According to r2SCAN meta-GGA, LiScO2 [I41/amd] has a density of 3.44 g/cm³, an energy above competing phases of -67 meV/atom and a cohesive energy of 6.07 eV/atom.

At the r2SCAN meta-GGA level, trigonal In3Co2 [P-3m1, trigonal] (spin polarisation off) shows a density of 8.85 g/cm³, a cohesive energy of 3.19 eV/atom and a states at Fermi level of 1.105 per eV per atom.

At the r2SCAN meta-GGA level, tetragonal AgMg8 [I4/mmm, tetragonal] shows a density of 2.61 g/cm³, an energy above competing phases of 45 meV/atom, a cohesive energy of 1.86 eV/atom and a states at Fermi level of 0.383 per eV per atom.

At the r2SCAN meta-GGA level, hexagonal ZnHf2N [P6_3/mmc, hexagonal] shows a density of 11.67 g/cm³, an energy above competing phases of 96 meV/atom, a cohesive energy of 5.79 eV/atom and a states at Fermi level of 0.37 per eV per atom.

According to r2SCAN meta-GGA, orthorhombic NiTaB [Cmcm, orthorhombic] has a density of 12.63 g/cm³, an energy above competing phases of 31 meV/atom, a cohesive energy of 6.91 eV/atom and a states at Fermi level of 0.33 per eV per atom.

At the r2SCAN meta-GGA level, monoclinic Ba5Te3I3 [C2/m, monoclinic] shows a density of 4.65 g/cm³, an energy above competing phases of 67 meV/atom, a cohesive energy of 3.85 eV/atom and a states at Fermi level of 0.31 per eV per atom.

According to r²SCAN+U+rVV10, triclinic V4MgCu3O14 [P1, triclinic] has a density of 3.70 g/cm³ and an energy above competing phases of 18 meV/atom.

According to r2SCAN meta-GGA, cubic IrScBa2O6 [Fm-3m, cubic] has a density of 7.47 g/cm³, an energy above competing phases of -76 meV/atom, a cohesive energy of 5.87 eV/atom and a states at Fermi level of 0.28 per eV per atom.

At the r2SCAN meta-GGA level, SrCdSb2 [P4/nmm] shows a density of 6.14 g/cm³, an energy above competing phases of 20 meV/atom, a cohesive energy of 2.68 eV/atom and a states at Fermi level of 0.18 per eV per atom.

According to r2SCAN meta-GGA, Y3BiO7 [Cmcm] has a density of 6.42 g/cm³, an energy above competing phases of 11 meV/atom and a cohesive energy of 6.12 eV/atom.

According to r2SCAN meta-GGA, rhombohedral Fe17Gd2C3 [R-3m, rhombohedral] has a density of 7.81 g/cm³, an energy above competing phases of 37 meV/atom, a cohesive energy of 5.06 eV/atom and a states at Fermi level of 0.50 per eV per atom.

According to r²SCAN+rVV10, full-Heusler BiAuSr2 has a density of 7.80 g/cm³, an energy above competing phases of 39 meV/atom and a cohesive energy of 3.53 eV/atom.

According to optB86b-vdW, rhombohedral Cs2ZrB2O6 [R-3m, rhombohedral] has a density of 4.64 g/cm³ and an energy above competing phases of -6 meV/atom.

According to r2SCAN meta-GGA, rhombohedral ReIn6O12 [R-3, rhombohedral] has a density of 7.57 g/cm³, an energy above competing phases of 43 meV/atom and a cohesive energy of 4.74 eV/atom.

At the r2SCAN meta-GGA level, tetragonal VPtO4 [I4_1md, tetragonal] shows a density of 8.30 g/cm³, an energy above competing phases of 37 meV/atom and a cohesive energy of 5.27 eV/atom.

At the r2SCAN meta-GGA level, monoclinic ScLaGe2O7 [C2, monoclinic] shows a density of 4.85 g/cm³, an energy above competing phases of 10 meV/atom and a cohesive energy of 6.02 eV/atom.

At the r2SCAN meta-GGA level, orthorhombic ZnTbKO3 [Cmcm, orthorhombic] shows a density of 5.28 g/cm³ and an energy above competing phases of 105 meV/atom.

At the r²SCAN+D4 level, Y4N3 [R-3m] shows a density of 5.48 g/cm³, an energy above competing phases of 23 meV/atom and a states at Fermi level of 0.22 per eV per atom.

According to r²SCAN+rVV10, orthorhombic La2Ba2Se5 [Cmcm, orthorhombic] has a density of 5.21 g/cm³, an energy above competing phases of 53 meV/atom and a cohesive energy of 5.27 eV/atom.

As measured, Ni2O3 (phase not stated) has a density of 4.83 g/cm³. At the r2SCAN meta-GGA level, rhombohedral Ni2O3 [R-3c, rhombohedral] shows a density of 6.17 g/cm³, a cohesive energy of 4.63 eV/atom and a states at Fermi level of 0.32 per eV per atom.

At the r2SCAN meta-GGA level, monoclinic Cr3Tl2Te6 [C2/m, monoclinic] shows a density of 6.64 g/cm³, an energy above competing phases of -1 meV/atom, a cohesive energy of 3.00 eV/atom and a states at Fermi level of 0.28 per eV per atom.

At the r²SCAN+rVV10 level, FeBrCl [P63mc] shows a density of 4.11 g/cm³, an energy above competing phases of 8 meV/atom and a cohesive energy of 3.47 eV/atom.

At the r2SCAN meta-GGA level, tetragonal Ni12CrSi3 [P4/mmm, tetragonal] shows a density of 8.30 g/cm³, an energy above competing phases of 17 meV/atom, a cohesive energy of 4.88 eV/atom and a states at Fermi level of 0.57 per eV per atom.

According to rev-vdW-DF2, tetragonal Ga6HfY [P4/mmm, tetragonal] has a density of 7.83 g/cm³, an energy above competing phases of 12 meV/atom and a states at Fermi level of 0.28 per eV per atom.